DFT results

At the DFT-PBEsol level, rhombohedral BaCuInSn (R3m, No. 160) shows a bulk modulus B of 46 GPa.
According to DFT-PBEsol, tetragonal FeP (iron monophosphide) (I4₁md, No. 109) has a wavenumber of the lowest-lying optical phonon at the Brillouin zone centre (negative if imaginary) of 148.7 1/cm.
At the DFT-HSE06 level, tetragonal Au₃BiS₄ (I4̄2m, No. 121) shows a wavenumber of the lowest-lying optical phonon at the Brillouin zone centre (negative if imaginary) of 20.01 1/cm.
At the r²SCAN+SOC level, monoclinic Zn₂HgSbI₃ (Pm, No. 6) shows a calculated lowest direct band-gap energy E_dir of 0.797 eV.
According to MACE-MPA-0 (machine-learned potential), cubic Zn₆GeO₈ (Fm3̄m, No. 225) has a VRH shear modulus G of 53.27 GPa, a Hill-averaged Young's modulus of 142.9 GPa, a second-order elastic constant C11 of 196.7 GPa, a second-order elastic constant C12 of 126.2 GPa, a second-order elastic constant C44 of 70.24 GPa and a highest Gamma-point phonon wavenumber of the calculated cell of 550.3 1/cm.
According to DFT-HSE06, Ba2YPdO6 (Fm-3m) has a DOS near E_F (about ±0.2 eV) of 0.805 states/eV per atom.
At the TM level, W2Co3Al (Cmmm) (-2.4% biaxial strain in the (001) plane) shows a DOS near E_F (about ±0.2 eV) of 0.836 states/eV per atom.
At the PET-MAD-S 1.6+D3(BJ) (machine-learned potential) level, BTe (P-3m1) shows a cell volume per atom of 20.4 Å^3/atom.